First-principles data

Within r2SCAN+rVV10, triclinic C20H20Cl2MnN4O2 in #2 is found to have a mean Bader basin volume (N) of 14.1 Å³, a mean Bader basin volume (H) of 5.3 Å³, a mean Bader basin volume (Mn) of 10.5 Å³, a mean Bader basin volume (C) of 9.9 Å³, a mean Bader basin volume (O) of 17.9 Å³ and a mean Bader basin volume (Cl) of 33.6 Å³. Within DFT-r2SCAN, SrNi2Ge2 in I4/mmm is found to have a mean Bader basin volume (Sr) of 17.8 Å³, a mean Bader basin volume (Ni) of 15.0 Å³ and a mean Bader basin volume (Ge) of 20.7 Å³. Within DFT-r2SCAN, Sr2Pt2O7 in Fd-3m is found to have a mean Bader basin volume (Sr) of 15.3 Å³, a mean Bader basin volume (Pt) of 12.5 Å³ and a mean Bader basin volume (O) of 12.6 Å³. In2Ga3Bi2 in C2/m was studied in r2SCAN+rVV10, where its mean Bader basin volume (In) equals 24.8 Å³, its mean Bader basin volume (Ga) equals 20.5 Å³ and its mean Bader basin volume (Bi) equals 31.5 Å³. orthorhombic Zr3NiIr2Zn2Ga in #38 was studied in DFT-r2SCAN, where its mean Bader basin volume (Zr) equals 13.4 Å³, its mean Bader basin volume (Ni) equals 15.6 Å³, its mean Bader basin volume (Ir) equals 23.8 Å³, its mean Bader basin volume (Zn) equals 14.9 Å³ and its mean Bader basin volume (Ga) equals 15.7 Å³. orthorhombic TaAlGe in #22 was studied in DFT-r2SCAN, where its mean Bader basin volume (Ta) equals 18.3 Å³, its mean Bader basin volume (Al) equals 10.9 Å³ and its mean Bader basin volume (Ge) equals 19.1 Å³. monoclinic C9H5CrFO3 in #14 was studied in r2SCAN+rVV10, where its mean Bader basin volume (Cr) equals 9.0 Å³, its mean Bader basin volume (H) equals 5.8 Å³, its mean Bader basin volume (C) equals 10.2 Å³, its mean Bader basin volume (O) equals 19.2 Å³ and its mean Bader basin volume (F) equals 16.0 Å³. Within r2SCAN+U, monoclinic BaMn6O12 in #12 is found to have a mean Bader basin volume (Ba) of 24.8 Å³, a mean Bader basin volume (Mn) of 7.0 Å³ and a mean Bader basin volume (O) of 12.0 Å³. Within r2SCAN+rVV10, monoclinic Ra2MgCl6 in #14 is found to have a mean Bader basin volume (Ra) of 30.2 Å³, a mean Bader basin volume (Mg) of 5.2 Å³ and a mean Bader basin volume (Cl) of 29.3 Å³. Within r2SCAN+rVV10, vacancy-ordered double perovskite rubidium hexaiodopalladate(IV) is found to have a mean Bader basin volume (Rb) of 29.5 Å³, a mean Bader basin volume (Pd) of 16.2 Å³ and a mean Bader basin volume (I) of 44.9 Å³. Within DFT-r2SCAN, cubic BiCoSe in #198 is found to have a mean Bader basin volume (Bi) of 23.3 Å³, a mean Bader basin volume (Co) of 12.6 Å³ and a mean Bader basin volume (Se) of 21.8 Å³. monoclinic Tl2BeBr4 in #11 was studied in r2SCAN+rVV10, where its mean Bader basin volume (Tl) equals 31.4 Å³, its mean Bader basin volume (Be) equals 2.1 Å³ and its mean Bader basin volume (Br) equals 36.4 Å³. Within DFT-r2SCAN, tetragonal ordered YIr2Ge1.5Si0.5 in #115 is found to have a mean Bader basin volume (Y) of 14.9 Å³, a mean Bader basin volume (Ir) of 22.7 Å³, a mean Bader basin volume (Ge) of 14.2 Å³ and a mean Bader basin volume (Si) of 11.5 Å³. C22H24N4O4Zn in P-1 was studied in r2SCAN+rVV10, where its mean Bader basin volume (N) equals 14.0 Å³, its mean Bader basin volume (H) equals 6.6 Å³, its mean Bader basin volume (Zn) equals 8.9 Å³, its mean Bader basin volume (C) equals 9.8 Å³ and its mean Bader basin volume (O) equals 15.1 Å³. monoclinic Sr2ZnAl3 in #8 was studied in DFT-r2SCAN, where its mean Bader basin volume (Sr) equals 20.3 Å³, its mean Bader basin volume (Zn) equals 26.8 Å³ and its mean Bader basin volume (Al) equals 26.8 Å³. Within DFT-r2SCAN, Ca6Zn2Sn in Immm is found to have a mean Bader basin volume (Ca) of 18.7 Å³, a mean Bader basin volume (Zn) of 41.9 Å³ and a mean Bader basin volume (Sn) of 64.0 Å³. Ca3Rh9Sn3Si2 in P-62m was studied in DFT-r2SCAN, where its mean Bader basin volume (Ca) equals 12.3 Å³, its mean Bader basin volume (Rh) equals 19.8 Å³, its mean Bader basin volume (Sn) equals 17.1 Å³ and its mean Bader basin volume (Si) equals 10.4 Å³. Within r2SCAN+rVV10, monoclinic CeAg3Cl7 in #8 is found to have a mean Bader basin volume (Ag) of 19.9 Å³, a mean Bader basin volume (Ce) of 18.0 Å³ and a mean Bader basin volume (Cl) of 28.1 Å³. Within r2SCAN+rVV10, C18H48Ge5 in R3 is found to have a mean Bader basin volume (Ge) of 16.5 Å³, a mean Bader basin volume (C) of 11.3 Å³ and a mean Bader basin volume (H) of 7.3 Å³. rhombohedral Rb2Ag3PaBr12 in #166 was studied in r2SCAN+rVV10, where its mean Bader basin volume (Rb) equals 31.4 Å³, its mean Bader basin volume (Ag) equals 19.2 Å³, its mean Bader basin volume (Pa) equals 18.9 Å³ and its mean Bader basin volume (Br) equals 38.7 Å³. Within r2SCAN+U+rVV10, MnMo2O8 in P-1 is found to have a mean Bader basin volume (Mn) of 6.6 Å³, a mean Bader basin volume (Mo) of 9.4 Å³ and a mean Bader basin volume (O) of 14.1 Å³. Within DFT-r2SCAN, tetragonal Ag8P in #139 is found to have a mean Bader basin volume (Ag) of 16.9 Å³ and a mean Bader basin volume (P) of 18.7 Å³. Within DFT-r2SCAN, trigonal Rb3AgBe2F8 in #164 is found to have a mean Bader basin volume (Rb) of 24.8 Å³, a mean Bader basin volume (Ag) of 18.2 Å³, a mean Bader basin volume (Be) of 1.3 Å³ and a mean Bader basin volume (F) of 15.7 Å³. tetragonal Ba2AgZn4Si3 in #115 was studied in DFT-r2SCAN, where its mean Bader basin volume (Ba) equals 25.0 Å³, its mean Bader basin volume (Ag) equals 21.7 Å³, its mean Bader basin volume (Zn) equals 16.7 Å³ and its mean Bader basin volume (Si) equals 23.8 Å³. Within r2SCAN+rVV10, SrAuVTe3 in P21/m is found to have a mean Bader basin volume (Sr) of 19.7 Å³, a mean Bader basin volume (Au) of 22.7 Å³, a mean Bader basin volume (V) of 12.7 Å³ and a mean Bader basin volume (Te) of 36.0 Å³. Y2AuZn2 in C2/m was studied in DFT-r2SCAN, where its mean Bader basin volume (Y) equals 17.4 Å³, its mean Bader basin volume (Au) equals 28.5 Å³ and its mean Bader basin volume (Zn) equals 22.8 Å³. monoclinic Rb2TlMoCl6 in #11 was studied in r2SCAN+U+rVV10, where its mean Bader basin volume (Rb) equals 28.4 Å³, its mean Bader basin volume (Tl) equals 31.3 Å³, its mean Bader basin volume (Mo) equals 14.0 Å³ and its mean Bader basin volume (Cl) equals 31.1 Å³. triclinic NbSe2Br2 in #2 was studied in r2SCAN+rVV10, where its mean Bader basin volume (Nb) equals 13.2 Å³, its mean Bader basin volume (Se) equals 27.0 Å³ and its mean Bader basin volume (Br) equals 31.5 Å³. Within r2SCAN+rVV10, trigonal TlBaBiBr6 in #163 is found to have a mean Bader basin volume (Tl) of 33.4 Å³, a mean Bader basin volume (Ba) of 29.1 Å³, a mean Bader basin volume (Bi) of 21.9 Å³ and a mean Bader basin volume (Br) of 43.3 Å³. Within DFT-r2SCAN, hexagonal Hf3Cu4Si2 in #189 is found to have a mean Bader basin volume (Hf) of 13.9 Å³, a mean Bader basin volume (Cu) of 14.1 Å³ and a mean Bader basin volume (Si) of 18.3 Å³. SrLaAgSe2S in Cmcm was studied in r2SCAN+rVV10, where its mean Bader basin volume (Ag) equals 20.4 Å³, its mean Bader basin volume (Sr) equals 19.8 Å³, its mean Bader basin volume (La) equals 20.9 Å³, its mean Bader basin volume (Se) equals 33.8 Å³ and its mean Bader basin volume (S) equals 27.3 Å³. Y2Pd5Ag in I4/mmm was studied in DFT-r2SCAN, where its mean Bader basin volume (Y) equals 13.4 Å³, its mean Bader basin volume (Pd) equals 19.0 Å³ and its mean Bader basin volume (Ag) equals 18.0 Å³.